DFT results

formula; space group; theory; remark; formation energy [eV/atom]; measured
ordered ZnSn0.5Ge0.5As2; I-4, no. 82; SevenNet-l3i5 (machine-learned potential); -; -0.18; -
delta-Ni2Al3; P-3m1, no. 164; optPBE-vdW; -; -0.63; formation enthalpy -282.6 kJ/mol (δ)
Al6N5As; P31m; r²SCAN; -; -1.29; -
zinc germanate (Zn2GeO4); Imma, no. 74; r²SCAN; -; -1.70; -
Cd2Hg4TeS3Se2; P1, no. 1; GGA-PBEsol; -; -0.30; -
ScGa4AlSb6; P3m1, no. 156; vdW-DF2; -; -0.26; -
ordered Cd0.25Hg0.25Zn0.5Se; I-4, no. 82; GAM; -; -0.42; -
Mn2CoPt9; P-3m1, no. 164; GGA-PBEsol; not the ground state; -0.21; -
Mg4LaY; F-43m, no. 216; PET-OMAD-S (machine-learned potential); -; -0.08; -
In2AlGaN3Sb; Pm, no. 6; PET-OMat-S (machine-learned potential); -; -0.10; -
ordered Mg0.2Hg0.4Zn0.4Te; R3m, no. 160; r²SCAN; -; -0.49; -
TiTaSi; P4/nmm; PET-OMat-S (machine-learned potential); -; -0.50; -